Calculated properties

YPaW2N6 in Imm2; r2SCAN meta-GGA; bulk modulus: 268 GPa
Sr2AsI in R-3m, gap: own, wavelength: 450, thickness: 500; r2SCAN with independent particles and r2SCAN's gap, where absorption reaches 1 per μm (remark: by direct transitions alone, 0.14 eV above the indirect gap); photon energy at which absorption reaches 1 per μm: 1.98 eV
CaFeSiO5 in C2/c; r2SCAN meta-GGA; lead of parallel spins over the best other order: -44 meV per magnetic atom
tetragonal KCuMoS4 in I-4, no. 82; HSE06 hybrid DFT; theoretical least direct gap: 2.45 eV
HgCdTe2 in P212121; r2SCAN+rVV10; density: 7.05 g/cm³; cohesive energy: 2.07 eV/atom
tetragonal Li7PH4 in I4/mmm, no. 139; r2SCAN meta-GGA; density: 1.13 g/cm³; energy above competing phases: 39 meV/atom; cohesive energy: 2.52 eV/atom
tetragonal ScHf4N5 in I4/m, no. 87, wavelength: 633, thickness: 10; r2SCAN, from the optical spectrum; plasma energy of the free electrons: 7.84 eV
hexagonal germanium diiodide in P63mc, no. 186; r2SCAN+D4; net moment: 0.0 μB per atom